Within r²SCAN+rVV10 on rescaled rev-vdW-DF2 geometries, O occupying a subsurface interstitial site under the tetragonal MoSi₂(110) surface with mixed Mo/Si termination (1.9 O/nm², most stable site at a depth of 2.15–4.3 Å) (remark: the same calculation in rev-vdW-DF2 missed its lab check on pure metals) is found to have an oxygen absorption energy from H₂O gas with release of H₂ gas (positive = endothermic) of 3.13 eV and a relative energy vs. surface O of 4.17 eV.
Zr_{Al}-La_{Al} in α-Al₂O₃ (charge 0, spin 1/2, about C3 symmetry, nucleus: Zr with 6 O at 2.08 to 2.13 Å, part of the defect and with the most spin) was studied in PBEsol on HSE06 geometries (remark: not checked against measurements), where its quadrupolar coupling constant of ⁹¹Zr equals 9.17 MHz.